{"compound": "W2PtIr", "space_group": "Amm2", "method": "DFT-r2SCAN", "calculated density [g/cm^3]": 20.70, "⟨d_NN⟩ [Å]": 2.736, "a-axis length [Å]": 4.498, "b-axis lattice constant [Å]": 5.569, "lattice parameter c [Å]": 9.669, "average nearest-neighbor distance at the 12-coordinate Ir site [Å]": 2.781}